First-principles data

| Formula | Symmetry | Method | Calculated energy band gap [eV] |
|---|---|---|---|
| Pb$_4$Si$_3$C | P3m1, #156 | OFR2 | 0.0 |
| Cd$_6$Se$_5$S | P31m, #157 | B3LYP | 1.9 |